Calculated properties

formula; method; remark; helper's saddle-point energy on nitride [eV]; additive-assisted fraction of nitride ER; energy of the helper-assisted saddle point on oxide [eV]; log₁₀(selectivity for nitride)
HF + CF₃COOH (T = 270 °C, p = 3000 Pa); PBE-D3; the pressure is the additive's, beside 1,000 Pa of HF; -0.64; 0.65; 0.03; 3.18